Calculated properties

When the (110) facet of RuFe2Al3 intermetallic (P4/mmm) (8.2 Å film) is calculated with HISS (remark: doubtful: the cells may be in different spin or electronic states, so their differences needn't come from the stated change), the work function Φ is 4.5 eV.